With PBE, we obtain for beryllium(11-20) surface (P6_3/mmc) (t_film = 10.2 Å) a work function φ of 4.00 eV. Experimentally, Be (hcp, P63/mmc) has a work function of 4.98 eV.